{"compound": "am-Al₂O₃ with a surface OH concentration of 7.2 per nm²", "system": "surface Al atom (bonded to 4 O, and to F of the adsorbate; 1.4 Å below the adsorbate-free surface's top heavy atom) beside reacted MoF6 (split into F5MoO (with O from the slab, with no bond to the surface) and F (on Al)), surface concentration Γ = 0.90 nm⁻²", "method": "r²SCAN ΔSCF on r²SCAN+rVV10 geometries", "remark": "its lab check passed, but had no case like this; one small patch, and a learned potential made the glass; the surface is metastable, as it has a lower form; includes a rearrangement of the slab; its calibration, in a metal, may not carry over; other products may be lower", "EB(Al 2p3/2) (adsorbate-free surface E_vac = 0, calibrated to one experimental line) [eV]": 79.57}
{"compound": "bare RuAl(110) surface", "system": "surface Al atom (bonded to 6 Ru and 3 Al, and to C of the adsorbate; level with the adsorbate-free surface's top heavy atom) beside reacted CF (split into C (on Al and Ru) and F (on Al and Ru)), surface concentration Γ = 1.00 nm⁻²", "method": "RPBE ΔSCF on r²SCAN+rVV10 geometries", "remark": "its lab check passed, but had no case like this; its calibration, in a metal, may not carry over; other products may be lower", "Al 2p3/2 BE (vs. EF, one-point calibration to experiment) [eV]": 72.22}
{"compound": "bare AlN(101̄0) surface", "system": "surface Al atom (bonded to 3 N, and to N of the adsorbate; level with the adsorbate-free surface's top heavy atom; one of 3 alike) beside the adsorbed product of the step Hf(NMe2)4 → Hf(NMe2)3* + NMe2*, surface concentration Γ = 1.08 nm⁻²", "method": "r²SCAN ΔSCF on r²SCAN+rVV10 geometries", "remark": "its lab check passed, but had no case like this; its calibration, in a metal, may not carry over; the product may have lower forms", "EB(Al 2p3/2) (adsorbate-free surface E_vac = 0, calibrated to one experimental line) [eV]": 77.95}
{"compound": "bare NiAl(110) surface", "system": "surface Al atom (bonded to 6 Ni and 4 Al, and to Cl of the adsorbate; 0.1 Å above the adsorbate-free surface's top heavy atom; one of 2 alike) beside intact adsorbed BCl3, surface concentration Γ = 1.08 nm⁻²", "method": "PBEsol ΔSCF on r²SCAN+rVV10 geometries", "remark": "its lab check passed, but had no case like this; its calibration, in a metal, may not carry over", "Al 2p3/2 BE (vs. EF, one-point calibration to experiment) [eV]": 72.91}
{"compound": "am-SiO₂ with a surface OH concentration of 4.1 per nm²", "system": "Al atom (in C2H6Al; bonded to 2 C, and to 2 O of the surface) of reacted AlMe3 (split into C2H6Al (on O) and CH3 (on Si)), surface concentration Γ = 0.69 nm⁻²", "method": "r²SCAN ΔSCF on r²SCAN+rVV10 geometries", "remark": "its lab check passed, but had no case like this; one small patch, and a learned potential made the glass; the surface is metastable, as it has a lower form; its calibration, in a metal, may not carry over; other products may be lower", "EB(Al 2p3/2) (adsorbate-free surface E_vac = 0, calibrated to one experimental line) [eV]": 79.10}